Calculated properties

With r2SCAN+rVV10, we obtain for wurtzite-kesterite Ag₂ZnSiS₄(010) with a rutile-type IrO₂(110) overlayer (remark: this method failed a lab check: work of separation) an ideal work of separation of 1.56 J/m².